DFT results

a-InGaZnO4 cooled at a rate of 270 × 10¹² K/s, In atom (bonded to 6 O; 3.22 Å from the defect) at an O vacancy holding one H (charge -1; as H on metal; the missing O was bonded to 1 In, 1 Ga and 1 Zn; nearest metals Zn at 1.5 Å, Ga at 2.0 Å, In at 2.8 Å, In at 3.2 Å and Ga at 3.3 Å) by HSE06 on r2SCAN geometries (remark: such values missed their lab check, which had only other elements; a learned potential made the glass; it may ionize in a larger cell; metals trap two of the electrons, and in HSE06 such forms are almost never as stable as charge +1) → indium-115 quadrupolar coupling C_Q 178 MHz